Calculated properties

wurtzite AlN (P63mc), Mg on Al's site next to a vacancy of Al, charge 0, spin 1, about Cs symmetry, nucleus: Al with 4 N at 1.87 to 1.88 Å, 5.11 Å from the atom with the most spin, mean of 2 alike by HSE (remark: the ground state is unsure; may be spin-contaminated) → ²⁷Al quadrupolar coupling constant 2.96 MHz, η 0.76, net spin within the atom's Voronoi cell 0.001 electrons, PAW-sphere s spin population of the atom -0.003 electrons, Np↑ − Np↓ in the atom's PAW sphere -0.005 electrons, integrated d spin density inside the atomic PAW sphere 0.005 electrons
α-alumina (R-3c), calcium atom occupying an aluminum lattice site, charge +2, spin 3/2, about C3 symmetry, nucleus: Al with 6 O at 1.80 to 2.04 Å, 2.0 Å from the atom with the most spin, mean of 3 alike by r2SCAN on HSE06 geometries (remark: the ground state is unsure) → ²⁷Al quadrupolar coupling constant 5.12 MHz, net spin within the atom's Voronoi cell -0.006 electrons